* double perovskite Sr2AlTaO6 (Fm-3m), (111) surface, ending in half a plane of Al over SrO3, from the bulk band edges: r2SCAN ionisation energy 4.69 eV
* BaMo2TeO9 (P21), (001) surface, ending in Ba over O, from the bulk band edges: HSE06 ionisation energy 6.48 eV
* magnesium pyrosulfate (P$\bar{1}$, No. 2), (01$\bar{1}$)-oriented surface, terminated by O over S and O, from the bulk band edges: HSE06 ionisation energy 10.56 eV
* NaCdSb (Pnma, No. 62), (100)-oriented surface, terminated by Na over Cd, from the bulk band edges: HSE06 ionisation energy 3.20 eV
* ordered CuGaSe$_{0.5}$S$_{1.5}$ (C2, No. 5), (11$\bar{1}$)-oriented surface, terminated by Cu over GaS$_{2}$, from the bulk band edges: r2SCAN ionisation energy 5.26 eV
* KNa$_{2}$P$_{3}$O$_{9}$ (P$\bar{1}$, No. 2), (100)-oriented surface, terminated by O over KO$_{2}$, from the bulk band edges: r2SCAN ionisation energy 7.10 eV
* Ca2BiO2(AsO4) (Cmc21), (010) surface, ending in 2 O over OAs, from the bulk band edges: r2SCAN ionisation energy 7.06 eV
* Cu$_{4}$TiSe$_{4}$ (I$\bar{4}$2m, No. 121), (101)-oriented surface, terminated by half a plane of Cu over Se, Cu, Se and CuTi, from the bulk band edges: r2SCAN ionisation energy 4.87 eV
* 10H-silicon carbide (P3m1, No. 156), (10$\bar{1}$0)-oriented surface, terminated by SiC (out of Si$_{3}$C$_{3}$) over Si$_{3}$C$_{3}$, from the bulk band edges: r2SCAN ionisation energy 5.91 eV [measured: SiC (cubic, F-43m): ionisation energy 7 eV (photoemission threshold)]
* MnTi2S6 (P-3m1), (0001) surface, ending in S over Ti, S, S and Mn, from the bulk band edges: r2SCAN+rVV10 ionisation energy 6.07 eV
* silver sulfide (Cmcm, No. 63), (010)-oriented surface, terminated by S over Ag, from the bulk band edges: r2SCAN ionisation energy 6.11 eV
* tungsten sulfoselenide (P$\bar{3}$m1, No. 164), (0001)-oriented surface, terminated by S over W, S and Se, from the bulk band edges: HSE06 ionisation energy 5.36 eV
* Mg$_{6}$SeS$_{5}$ (C2/m, No. 12), (111)-oriented surface, terminated by Mg$_{2}$S$_{2}$ over Mg$_{2}$SeS, from the bulk band edges: r2SCAN ionisation energy 5.60 eV
* CsCuUSe$_{3}$ (Cmcm, No. 63), (010)-oriented surface, terminated by Cs over 2 Se, from the bulk band edges: r2SCAN+rVV10 ionisation energy 2.16 eV
* C8H24F6N7NiP (P-1), (010) surface, ending in 2 H over H and C3H, from the bulk band edges: r2SCAN+rVV10 ionisation energy 4.26 eV
* strontium bismuth tantalate (Cmc2$_{1}$, No. 36), (100)-oriented surface, terminated by O over Bi, from the bulk band edges: r2SCAN+rVV10 ionisation energy 5.17 eV
* ordered GeSe$_{0.25}$S$_{0.75}$ (Pm, No. 6), (001)-oriented surface, terminated by S over Ge, Ge, S and S, from the bulk band edges: r2SCAN+rVV10 ionisation energy 5.11 eV
* monoclinic GaAlO$_{3}$ (C2/m, No. 12), (001)-oriented surface, terminated by O over Al, from the bulk band edges: r2SCAN ionisation energy 8.45 eV
* Rb$_{2}$Se$_{3}$ (Cmc2$_{1}$, No. 36), (010)-oriented surface, terminated by Rb over Rb and 2 Se, from the bulk band edges: HSE06 ionisation energy 3.69 eV
* cubic zirconium oxysulfide, (110)-oriented surface, terminated by S over ZrOS, from the bulk band edges: HSE06 ionisation energy 7.05 eV
* tetragonal BaO2 (I4/mmm), (001) surface, ending in O over Ba, from the bulk band edges: HSE06 ionisation energy 5.41 eV
* BaGe$_{2}$F$_{6}$ (C2/c, No. 15), (110)-oriented surface, terminated by F over Ba, from the bulk band edges: HSE06 ionisation energy 6.53 eV
* K2CrO4 (Pnma), (100) surface, ending in K over 3 O, Cr and KO, from the bulk band edges: r2SCAN ionisation energy 6.61 eV
* alpha-nickel molybdate, (110)-oriented surface, terminated by 2 O over NiO, from the bulk band edges: r2SCAN+U ionisation energy 6.84 eV
* AgAsSe$_{2}$ (R$\bar{3}$m, No. 166), (10$\bar{1}$4)-oriented surface, terminated by AgAsSe$_{2}$ over AgAsSe$_{2}$, from the bulk band edges: HSE06 ionisation energy 4.53 eV
* bismuth pentafluoride (I4/m, No. 87), (110)-oriented surface, terminated by F over F and BiF, from the bulk band edges: r2SCAN+rVV10 ionisation energy 11.07 eV
* CaSn$_{2}$F$_{6}$ (P$\bar{1}$, No. 2), (001)-oriented surface, terminated by F over Sn, from the bulk band edges: HSE06 ionisation energy 6.11 eV
* ordered GaSe$_{0.5}$S$_{0.5}$ (P$\bar{3}$m1, No. 164), (0001)-oriented surface, terminated by Se over Ga, from the bulk band edges: HSE06 ionisation energy 5.71 eV
* corundum-type Mg$_{4}$Ta$_{2}$O$_{9}$, (0001)-oriented surface, terminated by Mg over 3 O, from the bulk band edges: r2SCAN ionisation energy 5.71 eV
* Ag3Ga2AlSe6 (I-4), (103) surface, ending in 3 Ag over 3 Se, 3 Ag, 3 Se and 3 Ga, from the bulk band edges: HSE06 ionisation energy 5.90 eV
* Ba2MgB6O12 (R-3), (0001) surface, ending in Ba over B3O6, from the bulk band edges: r2SCAN ionisation energy 5.55 eV
* tungsten trioxide (Pbcm, No. 57), (010)-oriented surface, terminated by half a plane of O over half a plane of O and W, from the bulk band edges: HSE06 ionisation energy 8.71 eV